Simulation summary

With r2SCAN meta-GGA, we obtain for a defect pair of an interstitial H atom and interstitial C (H_{i}–C_{i}) in cubic diamond (carbon) (charge 0, Cs symmetry, local vibrational mode: the 2nd highest of 7, shared by the defect's C and H) an isotope shift of the harmonic wavenumber (D in place of the defect's H) of -14.5 cm-1, a harmonic H/D wavenumber ratio (D in place of the defect's H) of 1.008, an isotope shift of the harmonic wavenumber (¹³C in place of ¹²C at the defect's C) of -18.3 cm-1 and an isotope shift of the harmonic wavenumber (¹³C in place of ¹²C at a C 1.31 Å from the defect's C) of -27.7 cm-1.